Task: estimate the ωB97X-D3(BJ) result for gaseous Rh(PH2)(CO)4.
Answer: dipole moment μ 1.68 D

Task: estimate the ωB97X-D3(BJ) result for gaseous Si(CH3)3(OCH2CH3).
Answer: dipole moment μ 1.04 D

Q: What does ωB97X-D3(BJ) give for gaseous Hf(CH3CH2O)F3?
A: The dipole moment μ is 3.23 D.

Q: What does ωB97X-D3(BJ) give for gaseous Hf(CH3)2Cl2?
A: The dipole moment μ is 1.64 D.

Task: estimate the rev-vdW-DF2 result for gaseous Li(C12H25Si2)(tmeda) (C12H25Si2 has SMILES C[Si](C)(C)C1=C[C-]([Si](C)(C)C)CCC1) (from the crystal with space group Pna21, 4 formula units per primitive cell, an ordered model of a disordered crystal).
Answer: dipole moment μ 7.29 D, mean distance between bonded lithium and carbon atoms 2.221 angstrom and mean distance between bonded lithium and nitrogen atoms 2.142 angstrom

Q: What does ωB97X-D3(BJ) give for gaseous Hf(NH2)3Cl?
A: The dipole moment μ is 2.83 D.

Task: estimate the ωB97X-D3(BJ) result for gaseous Hf(SiF2I)I3.
Answer: dipole moment μ 0.57 D

Q: What does ωB97X-D3(BJ) give for gaseous WHCp2Br?
A: The dipole moment μ is 5.21 D.